GaAl$_3$N$_2$P$_2$ in P3m1, (11-20) face, 7.0 Å thick; GAM; ionization energy 5.3 eV
antifluorite Mg2Ge in Fm-3m, P substituting for Mg, 1 in 16; DFT-HSE06 (remark: doubtful: it includes the strain energy of another functional's geometry); energy of substitution 2.5 eV
Li2SiO3 in Cmc21, (110) surface, 14.0 Å film; revTPSS (remark: doubtful: it includes the strain energy of another functional's geometry); surface energy 0.9 J m-2
Ag2Cu3NiSn2 in Pmm2, neutral Ni-on-Cu antisite (next to 4 Ag, 4 Cu and 4 Sn), 32-atom cell, from the pure elements; vdW-DF2 (remark: doubtful: it includes the strain energy of another functional's geometry); formation enthalpy -0.3 eV